Computed values

MS1 run on Cu7In (Fm-3m) finished: formation energy = 0.04 eV/atom
HSE06 run on Hf4ZrSe10, freestanding sheet, +1.5% biaxial strain in its plane finished: ionization potential = 6.35 eV
HSE06 run on NaCu2InTiSe4 (P-42m) finished: calculated band gap = 1.81 eV
PBEsol run on GdCr2Ge2 (I4/mmm) finished: density = 7.985 g/cm³, mean distance to the nearest neighbour = 2.575 Å, lattice constant a = 3.936 Å, lattice constant c = 10.91 Å, mean distance from the Gd site to its 16 nearest neighbours = 3.210 Å
PBEsol+SOC run on Cs2MoI6 (P-3m1), on the lattice of Cs2UI6 finished: magnetic moment = 0.22 μB/atom
BEEF-vdW run on Sn3VSe3Te5 (P3m1), on the lattice of Mo3VSe3Te5 finished: magnetic moment = 0.06 μB/atom
LDA run on Sc3AlGaN5 (Imm2) finished: electron effective mass = 0.33 m_e
r2SCAN-L run on Ag3AlS4 (Pc) finished: density of states within about 0.4 eV of the Fermi level = 0.607 states/eV per atom
SOGGA run on Ti4IrNi3 (R-3m), -1.6% biaxial strain in the (0001) plane finished: calculated band gap = 0.00 eV
rev-vdW-DF2 run on InSbSe2Te (P3m1) finished: bulk modulus = 33 GPa
r2SCAN run on MgScInAl (Pmmm) finished: lattice constant a = 4.268 Å, lattice constant b = 4.319 Å, lattice constant c = 4.376 Å, density = 4.345 g/cm³, mean distance to the nearest neighbour = 3.036 Å
MVS run on SrO2 (I4/mmm), at 3 GPa finished: electron effective mass = 0.58 m_e
PBEsol run on InGaAs2 (P3m1) finished: lowest optical phonon at the zone centre (negative if imaginary) = 42.83 cm⁻¹
PBEsol run on CaMn3SiGe3O12 (R-3) (remark: not the ground state) finished: volume = 9.6 Å³/atom
PET-OMAD-S (machine-learned potential) run on Cd6LaSc (P4/mmm) finished: volume = 22.5 Å³/atom
r2SCAN+rVV10 run on NaCdF3 (Pm-3m) (remark: doubtful) finished: hole mass (harmonic mean over directions) = 0.989 m_e